First-principles data

formula; space group; system; functional; remark; result; experimental value
ordered inverse spinel zinc orthotitanate; -; As replacing Zn (AsZn) (6-fold site), 1 in 8; PBEsol; doubtful; "cell spin magnetic moment 0.215 Bohr magnetons; largest atomic spin magnetic moment 0.058 Bohr magnetons"; -
SnAuPd(110) surface; I4mm, #107; 12.5 Å film; HSE12s; -; E_vac − EF 4.67 eV; -
Nb14MoRh; P4/mmm; neutral Nb vacancy (site 1 of 5), 32-atom cell, from the pure elements; r2SCAN; -; E_f 3.17 eV; -
Sn2InSbTe5; P21; -; r²SCAN+rVV10; doubtful: the k-points may have missed a band edge, or a crossing of bands; calculated bandgap 0.91 eV; -
CaMnRuSi2; I-4m2; (100) surface, 6.0 Å film; r2SCAN; -; total magnetic moment per atom 0.72 Bohr magnetons per atom; -
AlIn₅As₃Sb₃; P3m1, #156; -; r2SCAN; -; calculated E_LUMO − E_HOMO 0.000 eV; -
KAg2SbSe4; I-42m; (100) surface, 14.0 Å film; r2SCAN; -; conduction band minimum below the vacuum level 4.19 eV; -
2H-CuYO₂; P6₃/mmc, #194; Er replacing Y (ErY), 1 in 8; HSEsol; doubtful; calculated width of the largest electronic gap close to EF 4.023 eV; undoped CuYO2 (phase not stated): optical gap = 3.5 eV
Zn₂BaGeSi; I4mm, #107; -; WC; -; DOS near EF (about ±0.4 eV) 0.192 states/eV per atom; -
Ga₂Ge₂O₇; P2₁/c, #14; -; r²SCAN+D3(BJ)-ATM; doubtful; hole conductivity effective mass (directional harmonic mean) 2.159 m0; -
Cu₂AgPS₄; Pmn2₁, #31; Co replacing Ag (CoAg), 1 in 4; vdW-DF2; -; "cell spin magnetic moment 2 Bohr magnetons; largest atomic spin magnetic moment 1.659 Bohr magnetons"; -
In2AlAs2Sb; Cm; (010) surface, 4.3 Å film; PBEsol; -; conduction band minimum below the vacuum level 3.69 eV; -